orthorhombic InPd₂ (Pnma), (101) single crystal, in-plane transport perpendicular to [010], fully diffuse surface scattering (p = 0) by r2SCAN + a Boltzmann size-effect model (remark: not checked against measurements; its bulk resistivity comes from a calculation that missed its lab check) → square-wire resistivity at 295 K (5 nm wide) 37.3 μΩ cm, square-wire resistivity at 295 K (10 nm wide) 24.8 μΩ cm, square-wire resistivity at 295 K (20 nm wide) 18.3 μΩ cm